DFT results

Formula; Space group; Functional; Result
Ti3Nb3Pt2; R32; r2SCAN meta-GGA; "mean Bader basin volume (Ti) 10.7 Å³; mean Bader basin volume (Nb) 16.6 Å³; mean Bader basin volume (Pt) 25.3 Å³"
Y₅Ge₄; Cmce, #64; r2SCAN meta-GGA; "mean Bader basin volume (Y) 17.0 Å³; mean Bader basin volume (Ge) 33.6 Å³"